## V<sub>3</sub>Mo<sub>3</sub>Si<sub>2</sub> in R32, under +3.6% shear between [1-100] and [0001]
r2SCAN meta-GGA results
calculated band gap: 0.00 eV